When C₉H₁₈ClNO₂ (P2₁, monoclinic) is calculated with r2SCAN+rVV10, the average net Bader charge per C atom is 0.27 e, the average net Bader charge per H atom is 0.10 e, the average net Bader charge per O atom is -1.20 e, the average net Bader charge per N atom is -1.15 e and the average net Bader charge per Cl atom is -0.77 e.
When Fr2KTlBr6 (Fm-3m) is calculated with r2SCAN+rVV10, the average net Bader charge per Fr atom is 0.88 e, the average net Bader charge per K atom is 0.82 e, the average net Bader charge per Tl atom is 1.20 e and the average net Bader charge per Br atom is -0.63 e.
We ran r²SCAN on NdRe4Si2 (Pnnm) and found that its average net Bader charge per Nd atom is 1.58 e, its average net Bader charge per Re atom is -0.29 e and its average net Bader charge per Si atom is -0.21 e.
When BaMoO₄ (C2/m, monoclinic) is calculated with r²SCAN, the average net Bader charge per Ba atom is 1.69 e, the average net Bader charge per Mo atom is 2.67 e and the average net Bader charge per O atom is -1.09 e.
We ran r²SCAN on Tl₂Mn₂TiS₆ (C2/m, monoclinic) and found that its average net Bader charge per Tl atom is 0.64 e, its average net Bader charge per Mn atom is 1.34 e, its average net Bader charge per Ti atom is 1.88 e and its average net Bader charge per S atom is -0.97 e.
When Na₃VOS₃ (Cmc2₁, orthorhombic) is calculated with r²SCAN, the average net Bader charge per Na atom is 0.88 e, the average net Bader charge per V atom is 1.81 e, the average net Bader charge per O atom is -1.07 e and the average net Bader charge per S atom is -1.12 e.
When Y₂CuAl (Amm2, orthorhombic) is calculated with r²SCAN, the average net Bader charge per Y atom is 1.45 e, the average net Bader charge per Cu atom is -1.75 e and the average net Bader charge per Al atom is -1.14 e.
We ran r²SCAN on MgIr2 (P63/mmc) and found that its average net Bader charge per Mg atom is 1.66 e and its average net Bader charge per Ir atom is -0.83 e.
We ran r²SCAN on YAlTiO5 (Pbam) and found that its average net Bader charge per Y atom is 2.28 e, its average net Bader charge per Al atom is 2.59 e, its average net Bader charge per Ti atom is 2.30 e and its average net Bader charge per O atom is -1.43 e.
When CuScSnTe₃ (P2₁/m, monoclinic) is calculated with r2SCAN+rVV10, the average net Bader charge per Cu atom is 0.17 e, the average net Bader charge per Sc atom is 1.66 e, the average net Bader charge per Sn atom is 0.83 e and the average net Bader charge per Te atom is -0.89 e.
We ran r²SCAN on CaPt₂GaAl (I4̄m2, tetragonal) and found that its average net Bader charge per Ca atom is 1.46 e, its average net Bader charge per Pt atom is -1.98 e, its average net Bader charge per Ga atom is 0.55 e and its average net Bader charge per Al atom is 1.96 e.
We ran r2SCAN+rVV10 on KTlSnTe2 (C2/m) and found that its average net Bader charge per K atom is 0.79 e, its average net Bader charge per Tl atom is 0.35 e, its average net Bader charge per Sn atom is 0.58 e and its average net Bader charge per Te atom is -0.86 e.
When Ca₂LaZn₆ (P6/mmm, hexagonal) is calculated with r²SCAN, the average net Bader charge per Ca atom is 1.38 e, the average net Bader charge per La atom is 1.38 e and the average net Bader charge per Zn atom is -0.69 e.
When YNi₁₂B₆ (Cmc2₁, orthorhombic) is calculated with r²SCAN, the average net Bader charge per Y atom is 1.87 e, the average net Bader charge per Ni atom is -0.02 e and the average net Bader charge per B atom is -0.28 e.
When Tl₃Bi₂NpSe₆ (C2/m, monoclinic) is calculated with r2SCAN+rVV10, the average net Bader charge per Tl atom is 0.55 e, the average net Bader charge per Bi atom is 1.14 e, the average net Bader charge per Np atom is 1.78 e and the average net Bader charge per Se atom is -0.96 e.
We ran r²SCAN on SrLa₂In₂ (P4/mbm, tetragonal) and found that its average net Bader charge per Sr atom is 1.03 e, its average net Bader charge per La atom is 1.15 e and its average net Bader charge per In atom is -1.67 e.
When Ce₂MgNi₂ (P4/mbm, tetragonal) is calculated with r²SCAN, the average net Bader charge per Ce atom is 1.05 e, the average net Bader charge per Mg atom is 0.90 e and the average net Bader charge per Ni atom is -1.50 e.
When LaNi2Zn9 (I41/amd) is calculated with r²SCAN, the average net Bader charge per La atom is 1.47 e, the average net Bader charge per Ni atom is -0.47 e and the average net Bader charge per Zn atom is -0.06 e.
We ran r²SCAN on MoTeO₆ (R3̄, rhombohedral) and found that its average net Bader charge per Mo atom is 2.98 e, its average net Bader charge per Te atom is 3.59 e and its average net Bader charge per O atom is -1.10 e.
When Rb₂Cr₂TiSe₆ (C2/m, monoclinic) is calculated with r2SCAN+rVV10, the average net Bader charge per Rb atom is 0.80 e, the average net Bader charge per Cr atom is 1.27 e, the average net Bader charge per Ti atom is 1.78 e and the average net Bader charge per Se atom is -0.99 e.
We ran r²SCAN on Ti₆Rh₅Ga (Immm, orthorhombic) and found that its average net Bader charge per Ti atom is 1.35 e, its average net Bader charge per Rh atom is -1.47 e and its average net Bader charge per Ga atom is -0.73 e.
We ran r²SCAN on SrAgMgF₆ (P4₂nm, tetragonal) and found that its average net Bader charge per Ag atom is 1.29 e, its average net Bader charge per Sr atom is 1.73 e, its average net Bader charge per Mg atom is 1.80 e and its average net Bader charge per F atom is -0.80 e.
When Sr₂Cu₃In (Fmmm, orthorhombic) is calculated with r²SCAN, the average net Bader charge per Sr atom is 1.36 e, the average net Bader charge per Cu atom is -0.67 e and the average net Bader charge per In atom is -0.72 e.
We ran r²SCAN on TiPd₄Zn₂In (P4/mmm, tetragonal) and found that its average net Bader charge per Ti atom is 1.53 e, its average net Bader charge per Pd atom is -0.73 e, its average net Bader charge per Zn atom is 0.34 e and its average net Bader charge per In atom is 0.70 e.